Computed values

Compound & Case & Functional & Remark & O 1s BE (vs. EF, one-point calibration to experiment) [eV] \\
\hline
Ru(0001) with one hcp-bound O atom per four top-layer Ru atoms (2×2 periodicity) & surface O atom (bonded to 2 Ru, and to C of the adsorbate; 0.4 Å above the adsorbate-free surface's top heavy atom) beside intact adsorbed CpH, surface coverage 0.99 nm⁻² & RPBE ΔSCF on r2SCAN+rVV10 geometries & its lab check passed, but had no case like this; a bond of the surface opens & 530.70 \\